one H2S molecule on free-standing graphene with a six-atom hole (one ring) whose 6 rim atoms are replaced by N was studied in rev-vdW-DF2 on r2SCAN+rVV10 geometries (remark: r2SCAN+rVV10 missed its lab check on the few such cases measured; one such state, which may not be the lowest), where its energy relative to the free gas (dissociated and chemisorbed) equals -0.65 eV. Within HSE06-D3(BJ) on r2SCAN+rVV10 geometries, one Ar atom + pristine 1L-MoSe$_2$ (1H phase, no substrate) (remark: r2SCAN+rVV10 missed its lab check on the few such cases measured; partly strain, at r2SCAN+rVV10's lattice constant) is found to have a relative energy of the membrane-crossing TS (free gas + sheet = 0) of 11.15 eV and a translocation barrier measured from the physisorption minimum of 11.28 eV.